Calculated properties

Calculations on Al$_{2}$ZnGeN$_{4}$ (I-42m) with an optimally tuned hybrid (PBE-based) yield a tuned short-range Hartree–Fock exchange fraction of 24.1 % and a spread of the WF selected for tuning of 1.57 Å².
Calculations on orthorhombic MgGeN$_{2}$ (Pna2$_{1}$) with an optimally tuned hybrid (PBE-based) yield a tuned short-range Hartree–Fock exchange fraction of 24.5 % and a spread of the WF selected for tuning of 1.35 Å².